1. NbIr in P4/mmm, -1% axial strain in the [001] direction: MN12-L optical reflectivity at a wavelength of 589 nm 54.19 %, optical constant n at 589 nm 4.617, absorption index k at 589 nm 2.960, optical constant n at 193 nm 1.352, absorption index k at 193 nm 2.826
2. Hf3Nb3Ge2Si in P-62m, cell parameters taken from Ti3Nb3Ge2Si: r²SCAN optical reflectivity at a wavelength of 589 nm 57.76 %, optical constant n at 589 nm 4.399, absorption index k at 589 nm 3.537, optical constant n at 193 nm 1.555, absorption index k at 193 nm 2.311
3. Pb3SnSe4 in I4/mmm: GGA-PBEsol optical reflectivity at a wavelength of 589 nm 59.68 %, optical constant n at 589 nm 5.890, absorption index k at 589 nm 3.310, optical constant n at 193 nm 1.087, absorption index k at 193 nm 1.374
4. Sc2CuGeO5 in P3m1: rev-vdW-DF2 optical reflectivity at a wavelength of 589 nm 16.83 %, optical constant n at 589 nm 2.365, absorption index k at 589 nm 0.229, optical constant n at 193 nm 2.287, absorption index k at 193 nm 1.688
5. FeGe2 in I4/mcm, -1.5% uniaxial strain along [001]: r²SCAN optical reflectivity at a wavelength of 589 nm 53.50 %, optical constant n at 589 nm 3.880, absorption index k at 589 nm 3.092, optical constant n at 193 nm 1.326, absorption index k at 193 nm 3.034
6. VBSbO in P4/nmm: GGA-PBEsol optical reflectivity at a wavelength of 589 nm 51.75 %, optical constant n at 589 nm 2.788, absorption index k at 589 nm 2.960, optical constant n at 193 nm 1.369, absorption index k at 193 nm 1.867
7. CuPtO3 in Cmmm: GGA-PBEsol optical reflectivity at a wavelength of 589 nm 37.60 %, optical constant n at 589 nm 3.009, absorption index k at 589 nm 1.794, optical constant n at 193 nm 1.972, absorption index k at 193 nm 1.395
8. Ti2Cu3 in P4/nmm: GGA-PBEsol (remark: doubtful) optical reflectivity at a wavelength of 589 nm 56.64 %, optical constant n at 589 nm 3.464, absorption index k at 589 nm 3.469
9. Ti2VMoS8 in Pmm2: SCAN optical reflectivity at a wavelength of 589 nm 35.77 %, optical constant n at 589 nm 3.639, optical constant n at 193 nm 1.373, absorption index k at 193 nm 2.044
10. Mo3PtB4 in Pmmm: OFR2 optical reflectivity at a wavelength of 589 nm 61.16 %, optical constant n at 589 nm 3.221, absorption index k at 589 nm 3.918, optical constant n at 193 nm 2.050, absorption index k at 193 nm 2.372
11. CdMg3S4 in Pmm2: HSE06+BSE optical reflectivity at a wavelength of 589 nm 16.04 %, optical constant n at 589 nm 2.336
12. MnNiZn4Cd2 in P4/mmm: EV93 optical reflectivity at a wavelength of 589 nm 60.24 %, optical constant n at 589 nm 2.977, absorption index k at 589 nm 3.759, optical constant n at 193 nm 0.702, absorption index k at 193 nm 2.034